Calculated properties

We ran G0W0@r²SCAN (with r²SCAN's spin-orbit coupling added) on O<sub>4</sub>TeZn [Cmmm, orthorhombic] and found that its theoretical least direct gap by G0W0 with spin-orbit coupling is 2.64 eV and its theoretical excess of the least direct gap over the band gap by G0W0 with spin-orbit coupling is 0.03 eV.

When Ge<sub>3</sub>O<sub>8</sub>Ti [Cmmm, orthorhombic] is calculated with G0W0@r²SCAN (with r²SCAN's spin-orbit coupling added), the theoretical least direct gap by G0W0 with spin-orbit coupling is 4.33 eV and the theoretical excess of the least direct gap over the band gap by G0W0 with spin-orbit coupling is 0.22 eV.

We ran G0W0@r²SCAN (with r²SCAN's spin-orbit coupling added) on Au<sub>3</sub>KSi<sub>2</sub>SnTe<sub>6</sub> [P312, trigonal] and found that its theoretical least direct gap by G0W0 with spin-orbit coupling is 1.40 eV and its theoretical excess of the least direct gap over the band gap by G0W0 with spin-orbit coupling is 0.13 eV.

When ordered CaTe<sub>0.5</sub>Se<sub>0.5</sub> [R-3m, rhombohedral] is calculated with G0W0@r²SCAN (with r²SCAN's spin-orbit coupling added), the theoretical least direct gap by G0W0 with spin-orbit coupling is 4.06 eV and the theoretical excess of the least direct gap over the band gap by G0W0 with spin-orbit coupling is 1.06 eV.

When Ca<sub>2</sub>GeO<sub>7</sub>Te [Imma, orthorhombic] is calculated with G0W0@r²SCAN (with r²SCAN's spin-orbit coupling added), the theoretical least direct gap by G0W0 with spin-orbit coupling is 5.01 eV and the theoretical excess of the least direct gap over the band gap by G0W0 with spin-orbit coupling is 0.44 eV.

When Ba<sub>2</sub>ISb [R-3m, rhombohedral] is calculated with G0W0@r²SCAN (with r²SCAN's spin-orbit coupling added), the theoretical least direct gap by G0W0 with spin-orbit coupling is 1.98 eV and the theoretical excess of the least direct gap over the band gap by G0W0 with spin-orbit coupling is 0.14 eV.

When CdGeS [Pmn21] is calculated with G0W0@r²SCAN (with r²SCAN's spin-orbit coupling added), the theoretical least direct gap by G0W0 with spin-orbit coupling is 1.13 eV and the theoretical excess of the least direct gap over the band gap by G0W0 with spin-orbit coupling is 0.00 eV.

When ordered AlSb<sub>0.25</sub>As<sub>0.75</sub> [P-43m, cubic] is calculated with G0W0@r²SCAN (with r²SCAN's spin-orbit coupling added), the theoretical least direct gap by G0W0 with spin-orbit coupling is 1.57 eV and the theoretical excess of the least direct gap over the band gap by G0W0 with spin-orbit coupling is 0.00 eV.

We ran G0W0@r²SCAN (with r²SCAN's spin-orbit coupling added) on B<sub>2</sub>Se<sub>4</sub>Zn [Pban, orthorhombic] and found that its theoretical least direct gap by G0W0 with spin-orbit coupling is 3.31 eV and its theoretical excess of the least direct gap over the band gap by G0W0 with spin-orbit coupling is 0.04 eV.

We ran G0W0@r²SCAN (with r²SCAN's spin-orbit coupling added) on GeMgO<sub>6</sub>Te [P312, trigonal] and found that its theoretical least direct gap by G0W0 with spin-orbit coupling is 5.74 eV and its theoretical excess of the least direct gap over the band gap by G0W0 with spin-orbit coupling is 0.10 eV.

We ran G0W0@r²SCAN (with r²SCAN's spin-orbit coupling added) on Cd<sub>6</sub>I<sub>3</sub>InSb<sub>4</sub> [R3, rhombohedral] and found that its theoretical least direct gap by G0W0 with spin-orbit coupling is 1.15 eV and its theoretical excess of the least direct gap over the band gap by G0W0 with spin-orbit coupling is 0.00 eV.

When CsH<sub>4</sub>O<sub>5</sub>Sb [P-1, triclinic] is calculated with G0W0@r²SCAN (with r²SCAN's spin-orbit coupling added), the theoretical least direct gap by G0W0 with spin-orbit coupling is 6.75 eV and the theoretical excess of the least direct gap over the band gap by G0W0 with spin-orbit coupling is 0.05 eV.